Simulation summary

With transition-state theory on r2SCAN+rVV10 (no better than guessing on published processes), we obtain for the initial uptake of SnCl4 with no inhibitor on (2×1)-reconstructed Ge(100) with each dimer atom capped by a single H compared with amorphous SiO2 bearing 4.1 OH/nm² (precursor pressure of 10 Pa) (remark: this method missed its lab check on sticking probabilities; first steps on ideal surfaces, not a film's selectivity; one patch of a glass that a learned potential made; the limits are for a further step that takes 1 s or no time; the slab has a lower form; this approach missed its lab check on selectivity; uptake on H-terminated Ge is rough; uptake on SiO2 may be too low) a lower limit of log10 of the uptake rate on H-terminated Ge over that on SiO2 (250 °C) of -5.7 and a upper limit of log10 of the uptake rate on H-terminated Ge over that on SiO2 (250 °C) of -4.3.